formula	symmetry	system	method	mean density of states in a window of roughly ±0.2 eV centred on E_F [states/eV per atom]
Ag3In3Bi2	Pmm2	at 4 GPa	DFT (LDA)	0.418